| compound | space group | theory | result |
|---|---|---|---|
| Y6NiIn2 | P-62m, hexagonal | DFT (r2SCAN) | mean Bader charge (Y) 1.22 e; mean Bader charge (Ni) -2.85 e; mean Bader charge (In) -2.24 e |
| Li2MnSiO4 | Pc | r2SCAN+U | mean Bader charge (Li) 0.90 e; mean Bader charge (Mn) 1.48 e; mean Bader charge (Si) 3.30 e; mean Bader charge (O) -1.64 e |
| SrLaPd2Sb2 | P63/mmc, hexagonal | r2SCAN+rVV10 | mean Bader charge (Sr) 1.44 e; mean Bader charge (La) 1.63 e; mean Bader charge (Pd) -0.82 e; mean Bader charge (Sb) -0.71 e |
| CsK2ZnH5 | I4/mcm, tetragonal | DFT (r2SCAN) | mean Bader charge (Cs) 0.76 e; mean Bader charge (K) 0.81 e; mean Bader charge (Zn) 0.60 e; mean Bader charge (H) -0.60 e |
| Sr2NiPd3Sn4 | P-4m2, tetragonal | DFT (r2SCAN) | mean Bader charge (Sr) 1.42 e; mean Bader charge (Ni) -0.42 e; mean Bader charge (Pd) -0.93 e; mean Bader charge (Sn) 0.09 e |
| KLaSe2 | R-3m, rhombohedral | r2SCAN+rVV10 | mean Bader charge (K) 0.80 e; mean Bader charge (La) 1.86 e; mean Bader charge (Se) -1.33 e |
| FeScF5 | P21/c, monoclinic | r2SCAN+U | mean Bader charge (Fe) 1.62 e; mean Bader charge (Sc) 2.27 e; mean Bader charge (F) -0.78 e |
| LaIrO4 | P21/c | DFT (r2SCAN) | mean Bader charge (La) 2.21 e; mean Bader charge (Ir) 2.06 e; mean Bader charge (O) -1.07 e |
| HfPd2Zn | Fm-3m | DFT (r2SCAN) | mean Bader charge (Hf) 1.81 e; mean Bader charge (Pd) -1.01 e; mean Bader charge (Zn) 0.21 e |
| sodium niobium oxide | Pna21, orthorhombic | DFT (r2SCAN) | mean Bader charge (Na) 0.89 e; mean Bader charge (Nb) 2.88 e; mean Bader charge (O) -1.26 e |
| BaSr3Zn | C2/m, monoclinic | DFT (r2SCAN) | mean Bader charge (Ba) 0.65 e; mean Bader charge (Sr) 0.67 e; mean Bader charge (Zn) -2.39 e |
| CuTaVS4 | Imma, orthorhombic | DFT (r2SCAN) | mean Bader charge (Cu) 0.61 e; mean Bader charge (Ta) 2.10 e; mean Bader charge (V) 1.44 e; mean Bader charge (S) -1.04 e |
| Ti3RuCu2 | P4/mmm, tetragonal | DFT (r2SCAN) | mean Bader charge (Ti) 1.32 e; mean Bader charge (Ru) -1.55 e; mean Bader charge (Cu) -1.20 e |
| BYF | P4/mmm, tetragonal | DFT (r2SCAN) | mean Bader charge (Ba) 1.75 e; mean Bader charge (Y) 2.42 e; mean Bader charge (F) -0.82 e |
| Ti4NbGa3 | I4/mcm, tetragonal | DFT (r2SCAN) | mean Bader charge (Ti) 1.08 e; mean Bader charge (Nb) 0.14 e; mean Bader charge (Ga) -1.48 e |
| Zr2CoRu5B2 | P4/mbm | DFT (r2SCAN) | mean Bader charge (Zr) 1.71 e; mean Bader charge (Co) 0.16 e; mean Bader charge (Ru) -0.56 e; mean Bader charge (B) -0.39 e |